[r2SCAN+U] Tl2UBr2Cl4 in No. 12: mean Bader charge (Tl) = 0.78 e, mean Bader charge (U) = 2.37 e, mean Bader charge (Br) = -0.64 e, mean Bader charge (Cl) = -0.66 e
[r2SCAN+rVV10] Cs4Tc6Se13 in C2/c: volume = 27.7 Å³ per atom
[DFT-r2SCAN] Cs2NaMn(CN)6 in No. 14: mean Bader charge (Cs) = 0.91 e, mean Bader charge (Na) = 0.90 e, mean Bader charge (Mn) = 1.44 e, mean Bader charge (C) = 0.76 e, mean Bader charge (N) = -1.46 e
[r2SCAN+rVV10 shifted to the HSE06 gap] CeYH2Cl4 in P-6m2: onset of direct absorption at 1 per μm = 4.16 eV, theoretical onset above band gap = 0.02 eV, onset of direct absorption at 10 per μm = 4.17 eV, direct absorption at 589 nm = 0.00 per μm, efficiency of an ideal solar cell 0.5 μm thick by direct absorption = 0.0 %
[DFT-r2SCAN] IrZn4 in No. 15: volume = 13.8 Å³ per atom
[DFT-r2SCAN] V2RhIr5 in No. 38: interband ε2 (3 eV) = 35, interband ε2 (5 eV) = 11
[DFT-r2SCAN] Co5Ir in Cmmm: states at Fermi level with spin-orbit coupling = 0.76 per eV per atom, cohesive energy with spin-orbit coupling = 4.90 eV/atom
[DFT-r2SCAN] Ti4SnC2Sb in No. 187: colour CIELAB (L*) = 74, colour CIELAB (a*) = -1, colour CIELAB (b*) = 5, colour CIELAB (C*) = 5
[DFT-r2SCAN] LaRhGe3 in No. 107: volume = 19.9 Å³ per atom
[r2SCAN+rVV10] Ca(OH)Br in No. 12: formation energy = -2.21 eV per atom
[DFT-r2SCAN] VRh8Ga2 in C2/m: mean Bader basin volume (V) = 9.0 Å³, mean Bader basin volume (Rh) = 14.9 Å³, mean Bader basin volume (Ga) = 11.3 Å³
[DFT-r2SCAN] Nb2WRh9 in No. 123: interband ε2 (0.5 eV) = 14, interband ε2 (0.75 eV) = 37, interband ε2 (1 eV) = 46, interband ε2 (1.25 eV) = 38, interband ε2 (1.5 eV) = 53, interband ε2 (2 eV) = 44
[DFT-r2SCAN] Yb2CdO2(SO4) in No. 2: states at the Fermi level = 0.88 per eV per atom
[r2SCAN+U] Cs2NaTiF6 in No. 12: mean Bader charge (Cs) = 0.92 e, mean Bader charge (Na) = 0.91 e, mean Bader charge (Ti) = 2.19 e, mean Bader charge (F) = -0.82 e
[DFT-r2SCAN] Rb4BeO3 in No. 2: bulk over shear modulus = 2.38, longitudinal sound speed = 3.48 km/s, transverse sound speed = 1.81 km/s, mean sound speed = 2.02 km/s, Debye temperature = 221 K, minimum lattice thermal conductivity = 0.53 W/(m K)
[r2SCAN+rVV10] HgSnPo in No. 129: interband ε2 (3 eV) = 18, interband ε2 (5 eV) = 5.1